First-principles data

Within DFT-r2SCAN, niobium substituting for cobalt in CaF2-type CoSi2 (remark: not checked against measurements) is found to have an algebraically smallest eigenvalue of Pij, the elastic dipole tensor (positive if the crystal expands) of 4.3 eV, a middle principal value of the elastic dipole tensor Pij (positive = expands the crystal) of 21.9 eV and a P1 (elastic dipole principal values ordered P1 ≥ P2 ≥ P3, positive for dilatation of the crystal) of 21.9 eV.